DFT results

Q: What does r2SCAN meta-GGA give for the (10-17) surface of NaSr3CdAsS3 [R3m]?
A: The surface energy is 0.5 J/m².